Simulation summary

crystal	symmetry	system	method	remark	calculated VBM–CBM gap [eV]	measured
Ag₂HgGeSe₃S	P1, no. 1	-	HSE06	-	1.34	-
C₄H₄N₈	P2₁/c, no. 14	-	HSE06	-	4.10	-
Fe₅Ir₇	Cmmm, no. 65	-	r2SCAN	-	0.00	-
MgVO₂	R3̄m, no. 166	-	r²SCAN+U	-	2.43	-
NaLa₂OsO₆	P2₁/c, no. 14	-	HSE06	-	2.59	-
ordered MoTe₀.₅S₁.₅	P3m1, no. 156	start: r²SCAN	GW (G0W0@r²SCAN)	-	0.59	-
C2Cl4F2	C2/m	-	HSE06	-	6.40	-
Tc₂FeSi	Fm3̄m, no. 225	-	r2SCAN	-	0.00	-
YInSe₂	R3̄m, no. 166	-	r²SCAN+rVV10	-	0.87	-
GaV₃O₈	Cm, no. 8	-	HSE06	-	2.19	-
Hf3SnO8	P1	-	evGW0	-	6.04	-
spinel CoRh₂O₄	-	-	HSE06	-	2.74	-
Pb4Zr3TiO12	Pm	-	an optimally tuned hybrid with spin-orbit coupling	-	3.89	-
ordered CuAlTe₁.₅S₀.₅	C2, no. 5	-	r2SCAN	-	1.44	-
Al2O3	Pbcn	-	HSE06	-	7.50	Al2O3 (sapphire, R-3c): band gap = 9.0 eV (300 K)
CsDyCdSe₃	Cmcm, no. 63	-	HSE06	4f levels left out	3.12	band gap = 2.51 eV (single crystal, (001) face)